{"compound": "Ce2 Gd1 Th6", "space_group": "I4mm", "method": "DFT-r2SCAN", "modulus of rigidity [GPa]": 31.2, "tensile modulus [GPa]": 74}
{"compound": "In2 Ir2 Sr1", "space_group": "I4/mmm", "method": "DFT-r2SCAN", "modulus of rigidity [GPa]": 34, "tensile modulus [GPa]": 91}
{"compound": "Cr1 Te2 Tl1", "space_group": "P-3m1", "method": "r2SCAN+rVV10", "modulus of rigidity [GPa]": 22, "tensile modulus [GPa]": 57}
{"compound": "In2 Y1", "space_group": "Imma", "method": "DFT-r2SCAN", "modulus of rigidity [GPa]": 30, "tensile modulus [GPa]": 78}
{"compound": "Si1 Ta2", "space_group": "I4/mcm", "method": "DFT-r2SCAN", "modulus of rigidity [GPa]": 124, "tensile modulus [GPa]": 315}
{"compound": "B3 P5 W1", "space_group": "P3m1", "method": "DFT-r2SCAN", "modulus of rigidity [GPa]": 140.9, "tensile modulus [GPa]": 329}
{"compound": "Ca1 Ge3 Ni4", "space_group": "P4/mmm", "method": "DFT-r2SCAN", "modulus of rigidity [GPa]": 41, "tensile modulus [GPa]": 110}
{"compound": "Al1 Cu1 V1", "space_group": "P63/mmc", "method": "DFT-r2SCAN", "modulus of rigidity [GPa]": 79, "tensile modulus [GPa]": 196}
{"compound": "Ba1 In1 Rb1 Te5 Th1", "space_group": "Cmc21", "method": "r2SCAN+rVV10", "modulus of rigidity [GPa]": 13.5, "tensile modulus [GPa]": 33.9}
{"compound": "Ag3 Au2 In5 Se10", "space_group": "C2", "method": "r2SCAN+rVV10", "modulus of rigidity [GPa]": 12, "tensile modulus [GPa]": 31}
{"compound": "W7Ir11Zn2", "space_group": "Pmm2", "method": "DFT-PBE", "modulus of rigidity [GPa]": 163, "tensile modulus [GPa]": 414}
{"compound": "PbSb2O6-type CaSb2O6", "space_group": "P-31m", "method": "DFT-r2SCAN", "modulus of rigidity [GPa]": 57, "tensile modulus [GPa]": 147}